DFT results

At the PBEsol at r2SCAN's lattice level, Hf on Al's site next to O on N's site in wurtzite AlN in P63mc (charge -1, Cs symmetry) shows a mean distance from O to 2 Al neighbours (for the defect's O) of 1.790 Å.